Computed values

Compound, Symmetry, System, Functional, VBM depth below vacuum [eV]
Ga2TeSe4 (101), I4/m, "top layer Se, then Ga, from the bulk band edges", r²SCAN+rVV10, 5.79
Mg6HfS8, Fm-3m, "(210) surface, ending in Mg2HfS4 over Mg4S4, from the bulk band edges", HSE06 hybrid DFT, 6.47